{"formula": "diamond-cubic Ge", "sg": "Fd-3m, No. 227", "case": "B–vacancy pair, at the measured lattice, charge 0, spin 1/2, about Cs symmetry, nucleus: Ge with 4 Ge at 2.45 to 2.46 Å, 4.09 Å from the atom with the most spin", "xc": "DD-PBE0 on HSE06 geometries", "remark": "sensitive to the k-mesh; rough, as it's sensitive to the k-mesh; the isotropic part lacks core polarization", "isotropic hyperfine coupling A_iso of the ⁷³Ge nucleus [MHz]": -13.6, "⁷³Ge dipolar hyperfine constant T (A∥ = a_iso + 2T) [MHz]": -1.92}
{"formula": "MFM capacitor at V = 0 (film: Pca21 Hf₀.₅Zr₀.₅O₂ (001), both electrodes: W (110))", "case": "8 cation planes thick, ordered alloy, bcc W strained to fit the film, abrupt single-domain model, polarization counted from cubic fluorite, with 1 O removed for each outermost cation at its top interface, polarized toward the top interface", "xc": "TASK on r2SCAN+rVV10 geometries", "remark": "the same calculation in HSE06 missed its lab check", "electron injection barrier at the electrode from which the polarization points away [eV]": 1.66, "electron barrier Φ_e at the interface with positive bound polarization charge [eV]": 0.60, "hole barrier Φ_h at the interface with negative bound polarization charge [eV]": 3.65, "p-type Schottky barrier with polarisation pointing towards the interface [eV]": 4.71}
{"formula": "isolated neutral Se–In atom pair", "case": "zero of energy at infinitely separated atoms, lowest electronic state obtained", "xc": "scalar-relativistic r2SCAN", "remark": "not checked against measurements", "pair interaction energy at an interatomic distance of 0.8 Å [eV]": 498.4, "pair interaction energy at an interatomic distance of 0.9 Å [eV]": 303.8, "pair interaction energy at an interatomic distance of 1 Å [eV]": 186.6, "pair interaction energy at an interatomic distance of 1.1 Å [eV]": 116.8, "pair interaction energy at an interatomic distance of 1.2 Å [eV]": 74.36, "pair interaction energy at an interatomic distance of 1.3 Å [eV]": 47.70}
{"formula": "amorphous Si₃N₄ with 4.3 NH₂ and 4.3 NH per 100 Å² of surface", "case": "inhibitor layer of dichlorodimethylsilane (bound by SiMe2Cl2 + H* → SiC2H6Cl* + HCl), 1.16 nm² surface unit cell, packing density 0.9 molecules/nm²", "xc": "r2SCAN+rVV10", "remark": "one patch of a glass that a learned potential made; the slab has a lower form", "average silicon–nitrogen distance for the bonds that attach the adsorbate to the surface [Å]": 1.68, "average Bader partial charge of the largest surface-bound fragment of a molecule [e]": 0.77, "change in cell dipole moment relative to the uninhibited surface, positive with the positive end outward [e Å]": -0.13}
{"formula": "GaP(001)-(2×2), H-covered", "case": "reaction In(CH3)3(g) + H* → In(CH3)2* + CH4(g) (exchange with a surface group; the molecule's C atom bonds to the surface group's H atom, and the rest of the molecule stays on the surface) at a surface P atom, one H per dimer, 1.18 nm² cell", "xc": "RPBE//r2SCAN+rVV10", "remark": "not checked against measurements", "reactant adsorption energy (negative if bound) [eV]": 0.11, "reaction energy from separated reactants to separated products [eV]": -1.11, "reaction energy from separated reactants to adsorbed products, before desorption [eV]": -0.94, "E_des (product) [eV]": -0.18}
{"formula": "gas-phase dissociative electron attachment e⁻ + IrCp(CO)(py) → Ir(CO)(py) + Cp⁻", "case": "py: pyridine", "xc": "B2GP-PLYP-D3(BJ)//ωB97X-D3(BJ)", "remark": "not checked against measurements", "thermochemical reaction threshold ΔE(0 K) [eV]": 1.46}
{"formula": "rupture of the Si–N bond of SiF₃-N(SiH₃)₂ (a molecular model of silicon nitride) by the HF₂⁻ anion together with the NH₄⁺ cation in water", "case": "3 additional explicit water molecules, 1 M preassociated etchant, associative pathway", "xc": "PBE0-D3(BJ)/SMD//B3LYP-D4", "remark": "this method missed its lab check; in ωB97M-V/SMD it lies below a neighboring minimum, so is no barrier from that side", "G(TS1) − G(separated reactants) for Si–F formation at 25 °C [kJ/mol]": 36.5}
{"formula": "the gas-phase reaction WOCl → WO + Cl", "xc": "ωB97M(2)//PBE0-D3(BJ)", "remark": "spin-orbit coupling is treated only roughly; a ground state's spin is unsure", "enthalpy of reaction at 298 K [kJ/mol]": 439.8}
{"formula": "HCN(a) → CN(a) + H(a) on the Ir(111) facet", "xc": "rev-vdW-DF2", "remark": "this method missed its lab check", "activation energy from the adsorbed reactant [eV]": 1.06, "E_TS relative to the gas-phase reactant [eV]": -0.36}
{"formula": "a-InGaZnO₄ (cooling rate 3 K/ps)", "case": "O atom (bonded to 2 In and 1 Zn; to 2 In, 1 Ga and 1 Zn without the defect; 3.27 Å from the defect) at interstitial H (charge -1; as a hydroxyl; nearest metals Ga at 2.4 Å, Zn at 2.5 Å, Ga at 2.5 Å, Zn at 2.7 Å and Zn at 2.8 Å)", "xc": "r²SCAN", "remark": "not checked against measurements; a learned potential made the glass; it may ionize in a larger cell; metals trap two of the electrons, and in HSE06 such forms are almost never as stable as charge +1; includes a lasting rearrangement of the glass; without the cell's charged background, about 0.2 eV higher per unit of positive charge; with the core hole its sign may differ", "O 1s XPS binding energy shift (initial-state approximation) referenced to the mean of all O sites in the defect-free film [eV]": -0.58, "initial-state chemical shift of the O 1s XPS binding energy from the same atom's defect-free value [eV]": -0.34}
{"formula": "gaseous GeCl3I", "case": "name: trichloroiodogermane", "xc": "B2GP-PLYP-D3(BJ)//ωB97X-D3(BJ)", "remark": "not checked against measurements", "adiabatic ionisation energy [eV]": 9.85, "electron affinity E(optimized neutral) − E(optimized anion) [eV]": 2.19}
{"formula": "shorted thin-film capacitor of wurtzite-structured Al₀.₇₅Y₀.₂₅N(0001) with Si-terminated CoSi₂(111) as top and bottom electrodes", "case": "8 cation planes thick, ordered alloy with zigzag chains of the rarer cation, fluorite-type CoSi2 strained to fit the film, abrupt single-domain model", "xc": "LDA on r2SCAN+rVV10 geometries", "remark": "not checked against measurements; an electrode reconstructed", "out-of-plane internal field E_int in the film (positive if parallel to the polarization) [MV/cm]": 2.7}